monoclinic HfO2 (P21/c), W on Hf's site next to interstitial O, charge -1, spin 1/2, about C1 symmetry, nucleus: O with 3 Hf at 2.17 to 2.27 Å and 1 W at 2.25 Å, 2.25 Å from the atom with the most spin; r2SCAN on HSE06 geometries (remark: in a test radical the isotropic part was over 25% off the all-electron value); isotropic ¹⁷O HFCC -5.13 MHz; anisotropic ¹⁷O hyperfine coupling constant b (A∥ = a + 2b) -2.97 MHz
alpha-alumina (R-3c, No. 167), Co interstitial defect (Co_i), charge +2, spin 3/2, about Ci symmetry, nucleus: O with 4 Al at 1.90 to 2.09 Å and 1 Co at 1.98 Å, 1.98 Å from the atom with the most spin, mean of 2 alike; PBEsol on HSE06 geometries; isotropic ¹⁷O HFCC -14.1 MHz; anisotropic ¹⁷O hyperfine coupling constant b (A∥ = a + 2b) -4.35 MHz; CQ(¹⁷O) 1.85 MHz; Voronoi atomic spin population ρ 0.089 electrons
monoclinic zirconia, complex formed by Ca at the Zr position and Ti at the Zr position (CaZr–TiZr), charge -1, spin 1/2, about C1 symmetry, nucleus: O with 3 Zr at 2.16 to 2.20 Å and 1 O at 2.17 Å, with the most spin; DD-PBE0 on HSE06 geometries (remark: this charge is never the stable one); isotropic ¹⁷O HFCC -63.6 MHz; anisotropic ¹⁷O hyperfine coupling constant b (A∥ = a + 2b) -92.1 MHz; CQ(¹⁷O) -8.83 MHz; Voronoi atomic spin population ρ 0.574 electrons